Computed values

Al2 B2 Fe3 (space group #65) by DFT (PBEsol) -> lowest optical phonon at the zone centre (negative if imaginary) 145.6 cm⁻¹
Se3 Sn2 Sr1 (space group #26) by DFT (PBEsol) -> lowest optical phonon at the zone centre (negative if imaginary) 24.57 cm⁻¹
Cs3 O4 Ta1 (space group #121) by DFT (PBEsol) -> lowest optical phonon at the zone centre (negative if imaginary) 33.81 cm⁻¹
B4 Fe1 Hf1 (space group #65) by MACE-MPA-0 (machine-learned potential) -> lowest optical phonon at the zone centre (negative if imaginary) 105.8 cm⁻¹
Br1 Cl1 O2 Tl2 (space group #25) by rVV10 -> lowest optical phonon at the zone centre (negative if imaginary) 35.04 cm⁻¹
Te6 Ti1 Zr2 (space group #12) by rVV10 -> lowest optical phonon at the zone centre (negative if imaginary) 48.35 cm⁻¹
Hg1 Na1 P1 S4 (space group #82) by DFT (PBEsol) -> lowest optical phonon at the zone centre (negative if imaginary) 10.18 cm⁻¹
MoNi2Cu (space group P4/mmm) by DFT (PBEsol) -> lowest optical phonon at the zone centre (negative if imaginary) 147.7 cm⁻¹
Sr2Zr3O8 (space group C2/m) by rigid-ion Morse (force field) -> lowest optical phonon at the zone centre (negative if imaginary) 107.0 cm⁻¹
Fe9 Pd2 Pt1 (space group #164) by EAM (force field) -> lowest optical phonon at the zone centre (negative if imaginary) 74.08 cm⁻¹
Al3 Ga1 N2 P2 (space group #8) by DFT (PBEsol) -> lowest optical phonon at the zone centre (negative if imaginary) 87.65 cm⁻¹
InAsO4 (space group I41/amd) by MACE-MPA-0+D3(BJ) (machine-learned potential) -> lowest optical phonon at the zone centre (negative if imaginary) 68.64 cm⁻¹
Cu1 La1 Pd1 Sn2 (space group #11) by DFT (PBEsol) -> lowest optical phonon at the zone centre (negative if imaginary) 45.42 cm⁻¹
RuFeIrSi (space group F-43m) by PET-OMat-S (machine-learned potential) -> lowest optical phonon at the zone centre (negative if imaginary) 173.1 cm⁻¹
Pb7 Se6 Te1 (space group #12) by DFT (PBEsol) -> lowest optical phonon at the zone centre (negative if imaginary) 27.74 cm⁻¹
Al6 Co5 Ir1 (space group #65) by PET-OMat-S (machine-learned potential) -> lowest optical phonon at the zone centre (negative if imaginary) 128.5 cm⁻¹
Cu1 Pt3 Y2 (space group #194) by SevenNet-l3i5 (machine-learned potential) -> lowest optical phonon at the zone centre (negative if imaginary) 12.15 cm⁻¹
Ba1 Ga2 Ge2 (space group #63) by PET-MAD-S 1.6 (machine-learned potential) -> lowest optical phonon at the zone centre (negative if imaginary) 61.37 cm⁻¹
Ga1 In3 P2 Sb2 (space group #160) by DFT (PBEsol) -> lowest optical phonon at the zone centre (negative if imaginary) 29.50 cm⁻¹
Pt3 Se5 Te1 (space group #146) by rVV10 -> lowest optical phonon at the zone centre (negative if imaginary) 87.30 cm⁻¹
Co1 Mn5 (space group #189) by MEAM (force field) -> lowest optical phonon at the zone centre (negative if imaginary) 118.2 cm⁻¹
YAgCuIn (space group F-43m) by DFT (PBEsol) -> lowest optical phonon at the zone centre (negative if imaginary) 96.17 cm⁻¹
Co2PtNi8 (space group C2/m) by SevenNet-l3i5 (machine-learned potential) -> lowest optical phonon at the zone centre (negative if imaginary) 115.3 cm⁻¹
As1 In5 Sb4 (space group #82) by MACE-MPA-0+D3(BJ) (machine-learned potential) -> lowest optical phonon at the zone centre (negative if imaginary) 50.26 cm⁻¹
Cu1 Nb6 Ni1 (space group #139) by SevenNet-l3i5 (machine-learned potential) (remark: doubtful: it relaxed to a cell whose proportions differ from the given one's by over 8%) -> lowest optical phonon at the zone centre (negative if imaginary) -48.85 cm⁻¹
Ba4 In1 Mg1 (space group #123) by DFT (PBEsol) -> lowest optical phonon at the zone centre (negative if imaginary) 27.34 cm⁻¹
Cd1 O4 Rb2 Zn2 (space group #12) by MACE-MPA-0 (machine-learned potential) -> lowest optical phonon at the zone centre (negative if imaginary) 32.87 cm⁻¹
Ga3 Mn2 (space group #83) by MACE-MPA-0 (machine-learned potential) -> lowest optical phonon at the zone centre (negative if imaginary) 97.33 cm⁻¹
Fe5 Ni7 (space group #12) by r2SCAN meta-GGA -> lowest optical phonon at the zone centre (negative if imaginary) 133.4 cm⁻¹
Fe1 Rh1 Ta1 Zn1 (space group #216) by MACE-MPA-0 (machine-learned potential) -> lowest optical phonon at the zone centre (negative if imaginary) 156.0 cm⁻¹
Co3 Zn1 (space group #166) by DFT (PBEsol) -> lowest optical phonon at the zone centre (negative if imaginary) 100.3 cm⁻¹
Fe3 Ni7 (space group #12) by DFT (PBEsol) -> lowest optical phonon at the zone centre (negative if imaginary) 133.8 cm⁻¹